First-principles data

| formula | symmetry | case | functional | remark | result |
|---|---|---|---|---|---|
| H atom in an interstitial position near the boundary between monoclinic HfO$_2$(001) and amorphous SiO$_2$ | - | within monoclinic HfO$_2$ at a distance of 5.6 Å from interface 2, attached to 1 O and 3 Hf in charge states +1 and -1, respectively | DFT-HSE06 | one site in one model; the H stays a proton, with its electrons on the stack's own atoms | total spin magnetization in charge state 0 1 μ_B; nearest-neighbor distance of the H atom, to O, charge state 0 1.005 angstrom; IAO partial charge on H (charge state 0) 0.31 e; maximum Hirshfeld spin moment on a single atom (Hf), charge state 0 0.26 μ_B |
| Si–O bond cleavage in Si(OH)F$_2$-OSiH$_3$ (a cluster model of SiO$_2$) by OH⁻ in aqueous solution | - | microsolvated by 3 extra waters, 1 mol/L etchant, associative route | ωB97M-V/C-PCM//B3LYP-D4 | this method missed its lab check | reactant-complex free energy at 25 °C, referenced to the free reactants -41.4 kJ mol⁻¹; Gibbs free energy of the first transition state (Si-O bond formation and 2 H transfers) relative to the separated reactants at 25 °C 10.9 kJ mol⁻¹; Gibbs energy of the addition intermediate at 25 °C measured from the isolated reactants -60.8 kJ mol⁻¹; ΔG‡(TS2) with respect to the separated reactants for Si–O bond scission at 25 °C -4.4 kJ mol⁻¹; free energy of the product complex with respect to the isolated reactants at 25 °C -50.0 kJ mol⁻¹ |
| gaseous Zr(NEtMe)4⁺ | - | doublet, cation of: tetrakis(ethylmethylamido)zirconium (TEMAZ) | ωB97X-D3(BJ) | - | length of the shortest bond between central Zr and ligand N 2.007 angstrom; longest Zr–N distance from the central atom to a ligand 2.273 angstrom; smallest ∠(N–Zr–N) 101 degrees; maximum bond angle θ(N-Zr-N) 116 degrees |
| amorphous In-Ga-Zn oxide (In:Ga:Zn = 5:1:3) | - | O atom (bonded to 1 In, 2 Ga and 1 Zn; 2.76 Å from the defect) at an O vacancy (charge +2; the missing O was bonded to 1 Ga and 2 Zn; nearest metals Zn at 2.4 Å, Zn at 2.5 Å, Ga at 2.7 Å, In at 2.9 Å and Ga at 3.4 Å) | HSE06 on r2SCAN geometries | such values missed their lab check; a learned potential made the glass; the sign means little, as η is near 1 | nuclear quadrupole coupling constant C_Q of ¹⁷O -3.42 MHz |
| LaAl$_2$ | Fd$\bar{3}$m | interstitial aluminum | DFT-r2SCAN | another form may be the real one | relaxation volume V$_{rel}$ calculated with a supercell of 192 lattice sites 38.8 Å³; d$_{min}$(defect–Al) 2.42 angstrom |
| the transition state of the gas-phase reaction Al(CH3CH(CH3)O)(CH3)2 + SiH(OSiH3)3 → Al(Si(OSiH3)3)(CH3)2 + CH3CH(CH3)OH | - | singlet path, step 1 of 2; second reactant: a molecular model of a hydride; surface modeled: silica | ωB97X-D3(BJ) | another of the model's groups binds in the highest saddle, which may lie too low | hydrogen–oxygen distance for the bond that the reaction forms 1.14 angstrom; Mayer bond order (MBO) of the H–O bond created during the reaction 0.51 |
| a-MoO$_3$ with 4.1 OH/nm² (Mo native oxide model) | - | reaction butanal → butanal* (bound by its C and its O), in-plane cell area 1.46 nm² | ωB97M-V//r2SCAN+rVV10 | not checked against measurements; one patch of a glass that a learned potential made | energy change of reaction from isolated reactants to adsorbed products -0.69 eV |
| Cu2O(100) with 5.6 bridging OH per nm² (a model of copper's native oxide) | - | reaction O-H* + MoOF4 → O-MoF4(OH)*, 1.43 nm² cell | optB88-vdW//r2SCAN+rVV10 | r2SCAN+rVV10 missed its lab check on barriers | E$_{TS}$ relative to the separated reactants -0.33 eV |
| a-In–Ga–Zn–O with cation ratio In:Ga:Zn = 4:1:1 | - | O atom (of a hydroxyl; neighbours In at 2.16 Å (which has 5 O), In at 2.18 Å (5 O); H at 0.982 Å; 0.98 Å from the defect) at an O vacancy holding two H (charge +2; as one H on metal and a hydroxyl; the missing O was bonded to 3 In and 1 Ga; nearest metals In at 2.2 Å, In at 2.2 Å, In at 2.3 Å, Ga at 2.4 Å and In at 3.1 Å) | HSE06 ΔSCF on r2SCAN geometries | a learned potential made the glass; without the cell's charged background, about 0.2 eV higher per unit of positive charge | E$_B$(O 1s) − ⟨E$_B$(O 1s, defect-free film)⟩ 1.24 eV |
| the reaction SiI3OC(CH3)(CHC(CH3)(O))* → acac* + SiI3* on Si-terminated CoSi2(111) | - | acac: acetylacetonate | optB88-vdW//rev-vdW-DF2 | not checked against measurements; a lower, chelated state may have been missed | energy change of the surface reaction, each species adsorbed on its own -0.62 eV |
| pair of neutral Mn and Te atoms in vacuum | - | lowest-energy state found, with respect to the isolated atoms | scalar-relativistic LDA | not checked against measurements | pair potential V(r) at r = 0.7 Å 630.6 eV; pair potential V(r) at r = 0.8 Å 390.9 eV; pair potential V(r) at r = 0.9 Å 251.5 eV; pair potential V(r) at r = 1 Å 162.6 eV; pair potential V(r) at r = 1.1 Å 103.8 eV; pair potential V(r) at r = 1.2 Å 66.54 eV |
| dissociation of CH$_3$I* into CH$_3$* and I* on the Si-terminated TiSi(210) surface (lattice parameters b < c < a) | - | - | optB88-vdW//rev-vdW-DF2 | not checked against measurements | energy change of the surface reaction, each species adsorbed on its own -0.87 eV |
| gas-phase ligand-exchange reaction ZrCl$_4$ + AlH$_3$ → ZrHCl$_3$ + AlH$_2$Cl | - | - | PBE0-D3(BJ)//ωB97X-D3(BJ) | not checked against measurements | enthalpy change of the reaction at 298 K 38.1 kJ mol⁻¹ |
| wurtzite GaN with Y on 16.7% of the cation sites | - | (0001) film at -2% biaxial strain, one quasi-random Ga40Y8N48 cell, uniform polarization reversal through the layered hexagonal structure | HSE06 on r2SCAN+rVV10 geometries | not checked against measurements | ferroelectric switching barrier 514.3 meV per formula unit |
| gas-phase reaction AlMe2Cl + HF → AlMe2F + HCl | - | - | ωB97M-V//PBE0-D3(BJ) | not checked against measurements; the saddle lies below the separated products; the reactants first form a complex; the barrier from the reactants' complex may be much higher | single-step enthalpy barrier at 298 K from separated reactants -38.4 kJ mol⁻¹; one-step Gibbs free energy barrier at 298 K and 1 bar relative to the separated reactants 6 kJ mol⁻¹; one-step Gibbs free energy barrier at 500 K and 1 bar relative to the separated reactants 36 kJ mol⁻¹; one-step Gibbs free energy barrier at 700 K and 1 bar relative to the separated reactants 66 kJ mol⁻¹ |
| SiH$_4$* + Br* -> SiH$_3$* + HBr* step on the Si-terminated C54-TiSi$_2$(111) slab | - | - | harmonic transition-state theory on rev-vdW-DF2 | this method missed its lab check on barriers | log10 of the backward rate constant in site⁻¹ s⁻¹ at 300 °C and unit coverages 10.6 |
| GaInZnO$_4$ | R3m | gallium-site boron, chemically ordered cell, 1E20 defects/cc, each of charge +2, B relaxes away from the substitutional site, carrier scattering of phonons omitted | PBEsol (partly with r2SCAN force constants) + T-matrix and Boltzmann transport | the same calculation in r2SCAN missed its lab check on dopants that give free carriers; the defect's scattering is probably a little low; the real, disordered material conducts heat much less well | mean phonon-defect scattering rate at 0.5 THz (force-constant perturbation only) 0.098 ns⁻¹; mean phonon-defect scattering rate at 1 THz (force-constant perturbation only) 1.5 ns⁻¹; mean phonon-defect scattering rate at 1.5 THz (force-constant perturbation only) 9.5 ns⁻¹; mean phonon-defect scattering rate at 2 THz (force-constant perturbation only) 47 ns⁻¹; mean phonon-defect scattering rate at 3 THz (force-constant perturbation only) 91 ns⁻¹; mean phonon-defect scattering rate at 4 THz (force-constant perturbation only) 99 ns⁻¹ |
| a-In–Ga–Zn–O with cation ratio In:Ga:Zn = 1:3:2 | - | O atom (bonded to 2 Ga and 1 Zn at 1.84 to 1.91 Å), non-defective cell, melt-quench realization 3 | DFT-r2SCAN | such values missed their lab check; a learned potential made the glass | nuclear quadrupole coupling constant C_Q of ¹⁷O 5.67 MHz; quadrupolar asymmetry parameter η$_Q$ 0.36 |
| gaseous MoH(SiH3)Br4 | - | - | ωB97X-D3(BJ) | a species has a lower, rearranged form | dipole moment 0.80 D |
| a regular C-C bond near the interface of SiO2 on the polar faces of 4H-SiC (model 4) | - | 1.1 Å into the 4H-SiC from interface 1, the Si face, (0001), of 4H-SiC against SiO2, total charge 0, reaction: C-C + H2 → C-H + H-C | HISS | one path at one site in one model; not checked against measurements | initial-state energy relative to the isolated neutral site and gas-phase H$_2$ 0.18 eV; relative energy of the transition state (zero: separated neutral site and H$_2$ gas molecule) 3.71 eV; ΔE$_{FS}$ vs. neutral site + H$_2$(g) -0.32 eV |
| decomposition of surface-bound CH$_3$CH$_2$I to surface-bound CH$_3$CHI and hydrogen adatom on Rh(111) | - | - | r2SCAN+rVV10//rev-vdW-DF2 | not checked against measurements; the slab's lower magnetic state isn't used | energy change of the surface reaction, each species adsorbed on its own 1.56 eV |
| SiMe2(NMe2)2 adsorbed on bare α-quartz SiO2(0001), closed by siloxane bridges | - | molecular adsorption, coverage 0.70 nm⁻² | RPBE-D3//r2SCAN+rVV10 | not checked against measurements | binding energy to the surface (negative if bound) -0.53 eV |
| SiO$_2$ film on the Si(001) substrate in model 3 | - | O atom (bonded to 2 Si at 1.63 to 1.64 Å with an angle of 132°; 2.5 Å from the defect's centre; 2.8 Å into the amorphous SiO2 from the interface) at an O vacancy (charge 0; 2.7 Å into the amorphous SiO2 from the interface) in a stack | PBEsol ΔSCF on HSE06 geometries | atoms' shifts narrowly missed their lab check; one small model of the interface | O 1s binding energy shift with respect to the same atom without the defect -0.31 eV; O 1s ΔBE, initial-state part (with defect minus without, same atom) -0.06 eV; O 1s ΔBE, final-state part (with defect minus without, same atom) -0.25 eV |
| gas-phase dissociative ionization e⁻ + AlCl(OiPr) → Al(OiPr) + Cl⁺ + 2 e⁻ | - | - | CCSD(T)//ωB97X-D3(BJ) | not checked against measurements | thermodynamic energy threshold E$_{thr}$ at 0 K 15.83 eV |
| Cu substituting for W at the (112)[1-10] symmetric tilt grain boundary in C11b WSi2 | - | substituting on the most open W site, one solute atom per 0.82 nm² | DFT-r2SCAN | not checked against measurements | E$_{seg}$ relative to a substitutional site in bulk WSi$_2$ (negative if bound) -0.42 eV |
| RhSi | P213 | Rh-Si divacancy | PBEsol + transition-state theory with r2SCAN vibrations | the same calculation in r2SCAN missed its lab check on diffusion in compounds; a lower path may exist | log10(D$_{defect}$ / cm² s⁻¹) at 300 °C -14.1 |
| free-standing TiO$_2$ in the rutile structure (P42/mnm, (110) slab, thickness = 4 cation layers) | - | 2×1 surface unit cell, area 38 Å², HF adsorbed on both sides, 2 on each | r2SCAN+rVV10 | not checked against measurements | average bond length d$_{avg}$ of F at the surface (cation coordination number 1) 1.83 angstrom; Bader charge averaged over surface F atoms with 1 cation–F bond -0.67 e; average bond length of 2-fold coordinated surface F 1.99 angstrom; average Bader charge of 2-fold coordinated surface F -0.72 e; average bond length of 2-fold coordinated surface O 1.83 angstrom; average Bader charge of 2-fold coordinated surface O -1.03 e |
| InCd$_3$ | Pm$\bar{3}$m | crystal structure from r2SCAN | HSE06 + Boltzmann transport with a constant mean free path | not checked against measurements; the lattice has imaginary phonons at 295 K in one or more functionals | orbital MR (B ⊥ I, Bλ = 100 T nm, three-axis average) 2.4 %; orbital MR (B ⊥ I, Bλ = 1000 T nm, three-axis average) 52 %; longitudinal Lorentz-force magnetoresistance Δρ/ρ$_0$ (three-axis mean, B × mean free path = 100 T nm) 2.0 %; longitudinal Lorentz-force magnetoresistance Δρ/ρ$_0$ (three-axis mean, B × mean free path = 1000 T nm) 36 % |
| gaseous MoCl(PMe3) | - | name: chloro(trimethylphosphine)molybdenum | B2GP-PLYP-D3(BJ)//ωB97X-D3(BJ) | not checked against measurements | IP_vert 7.18 eV; adiabatic ionisation energy 6.40 eV |
| zinc blende GaN with Zn on 8.33% of the cation sites and Zr on 8.33% of the cation sites | - | stress-free, one quasi-random Ga40Zn4Zr4N48 cell | DFT-r2SCAN | not checked against measurements | a-axis length 4.548 angstrom |
| N$_2$ adsorbed on the Hf/N termination of HfN(100) | - | - | rev-vdW-DF2 | this method missed its lab check; the program warned about an electronic state | ΔE$_{ads}$ (negative for stable adsorption) -0.69 eV; formation energy relative to NH$_3$(g) and H$_2$(g) 1.00 eV |
| the gas-phase reaction Rh(iPr-amd)(CO)2 + H2 → RhH(CO)2 + HiPr-amd | - | iPr-amd: N,N'-diisopropylacetamidinato | transition-state theory on ωB97M-V//PBE0-D3(BJ) | not checked against measurements; the saddle lies below the separated products; unsure, as CCSD(T) disagrees; oxidative addition wasn't searched | log10 of the rate per molecule in s⁻¹ at a co-reactant partial pressure of 100 Pa and 200 °C -6.0; log10 of the rate per molecule in s⁻¹ at a co-reactant partial pressure of 100 Pa and 300 °C -4.3; log10 of the rate per molecule in s⁻¹ at a co-reactant partial pressure of 100 Pa and 400 °C -3.1 |